r2SCAN predicts that the InGaAs2 (001)/YSi interface has an areal energy density of the interface of -0.18 J/m2.

r2SCAN+rVV10 with HSE06 band edges predicts that a TaNi2 (001)/BaO (100) Schottky contact (remark: this method failed a lab check: a barrier's change between two metals on one substrate) has an n-type Schottky barrier of 0.53 eV and a p-type Schottky barrier of 2.69 eV.

r2SCAN predicts that the Ge (110)/RhTe interface has an areal energy density of the interface of 0.13 J/m2.

r2SCAN gives a Re/a-Al2O3 gate stack (remark: a learned potential made the glass) a vacuum WF of the gate electrode with the dielectric removed of 4.484 eV and a work of separation W_sep without relaxation of 2.313 J/m2.

HSE06 + SOC gives the AlxGa1−xN (x = 0.375)/InxGa1−xN (x = 0.0625) interface, coherently strained to (0001)-oriented GaN a conduction band offset of In0.0625Ga0.9375N with respect to Al0.375Ga0.625N of -0.605 eV, a calculated bandgap of Al0.375Ga0.625N of 3.881 eV and a calculated bandgap of In0.0625Ga0.9375N of 2.962 eV.

HSE06 + SOC predicts that the GaAs1−xPx (x = 0.5625)/AlxGa1−xP (x = 0.375) interface, coherently strained to (110)-oriented Al0.375Ga0.625P has a conduction band offset of Al0.375Ga0.625P with respect to GaAs0.4375P0.5625 of -0.152 eV, a valence band offset of GaAs0.4375P0.5625 with respect to Al0.375Ga0.625P of 0.597 eV, a calculated bandgap of GaAs0.4375P0.5625 of 1.786 eV and a calculated bandgap of Al0.375Ga0.625P of 2.232 eV.

r2SCAN+rVV10 predicts that a PtSi (101)/SiGe (110) stack (remark: this method failed a lab check: work of separation) has a work of separation of 2.42 J/m2.

r2SCAN+rVV10 gives a CdCN2 (01-12)/NaMgF3 (010) stack a work of separation of 0.71 J/m2, a minimum atom–atom distance between film and substrate of 2.23 Å and an interface dipole barrier of -0.05 eV.

r2SCAN+rVV10 with HSE06 band edges gives Au (111) on top of CaSnO3 (001) an n-type Schottky barrier of 1.35 eV.

r2SCAN with HSE06 band edges predicts that the 4H-SiC (0001)/RhO2 interface (remark: this method failed its lab check) has an n-type Schottky barrier of 1.64 eV and a p-type Schottky barrier of 1.49 eV.

r2SCAN+rVV10 gives Pb (001) on top of Nb2O5 (111) an interfacial spacing d of 2.33 Å.

r2SCAN with HSE06 band edges predicts that the 6H-SiC (000-1)/Hf5Sn3 interface (remark: this method failed its lab check) has an n-type Schottky barrier of 0.92 eV and a p-type Schottky barrier of 1.99 eV.

r2SCAN+rVV10 predicts that ZnSnP2 (110)/CuBr (110) (remark: not checked against measurements) has a valence band offset of ZnSnP2 with respect to CuBr of -0.46 eV and a conduction band offset of ZnSnP2 with respect to CuBr of -0.04 eV.

r2SCAN+rVV10 with HSE06 band edges predicts that MoSSe monolayer (S side down) in contact with NbSe2 (remark: this method failed a lab check: a barrier's change between two contacts, against spectra) has an n-type Schottky barrier of 1.133 eV and a p-type Schottky barrier of 0.815 eV.

r2SCAN with HSE06 band edges predicts that a largely disordered BaZr/a-HfO2 gate stack, interfacial oxygen 4.5 nm⁻² (remark: a learned potential made the glass; doubtful) has a p-type Schottky barrier of 4.649 eV.

r2SCAN+rVV10 gives P63/mmc Ru2B3(10-12) on I41/a BaWO4(101) a minimum atom–atom distance between film and substrate of 1.50 Å and an interface dipole barrier of 2.42 eV.

r2SCAN with HSE06 band edges predicts that Pt3Ga on 4H-SiC(000-1) (remark: this method failed its lab check) has an n-type Schottky barrier of 1.21 eV and a p-type Schottky barrier of 1.92 eV.

r2SCAN with HSE06 band edges predicts that the ZnO (10-10)/Pt2Ge interface (remark: this method failed its lab check) has an n-type Schottky barrier of 0.16 eV and a p-type Schottky barrier of 2.34 eV.

r2SCAN+rVV10 predicts that a Sb2Se3 (100)/cubic GeTe (100) stack has a work of separation of 0.27 J/m2, a minimum atom–atom distance between film and substrate of 2.98 Å and an interface dipole barrier of -0.08 eV.

r2SCAN+rVV10 predicts that Ir (111) on top of NaCl (110) has an interfacial spacing d of 2.64 Å.

r2SCAN+rVV10 with HSE06 band edges gives a WC (10-10)/Rb2PtC2 (10-10) Schottky contact (remark: this method failed a lab check: a barrier's change between two metals on one substrate) an n-type Schottky barrier of 1.39 eV and a p-type Schottky barrier of 0.10 eV.

r2SCAN+rVV10 with HSE06 band edges predicts that a RuO2 (101)/MoSe2 (0001) Schottky contact (remark: this method failed a lab check: a barrier's change between two metals on one substrate) has an n-type Schottky barrier of 1.14 eV and a p-type Schottky barrier of 0.26 eV.

r2SCAN predicts that crystalline Nb3Ru on amorphous ZrO2 with 4.5 O/nm² between them (remark: a learned potential made the glass; this method failed its lab check) has an EWF of 4.018 eV.

r2SCAN+rVV10 predicts that a hexagonal MoTe2 (0001)/La4O4Se3 (110) stack has a work of separation of 0.46 J/m2, a minimum atom–atom distance between film and substrate of 3.10 Å and an interface dipole barrier of 0.42 eV.